First-principles data

At the r2SCAN level, interstitial O near the interface of amorphous HfO2 on amorphous In3GaZn2O8 (1.0 Å into the amorphous HfO2 from interface 1, bonded to 1 In + 2 O at charge +2, bonded to 1 Hf + 1 In + 1 Zn at charge -2) (remark: one site in one model; shallow levels aren't counted) shows a stable charge with the Fermi level at the VBM of amorphous In3GaZn2O8 of 1 e and a stable charge with the Fermi level at the CBM of amorphous In3GaZn2O8 of -2 e.
At the HISS level, oxygen vacancy with incorporated nitrogen near the interface between amorphous Al2O3 and the amorphous In3GaZn2O8 beneath it (at a depth of 0.4 Å in amorphous Al2O3 from interface 2) (remark: one site in one model; shallow levels aren't counted; includes a wider rearrangement of the stack) shows a stable charge with the Fermi level at the VBM of amorphous In3GaZn2O8 of 4 e and a stable charge with the Fermi level at the CBM of amorphous In3GaZn2O8 of -1 e.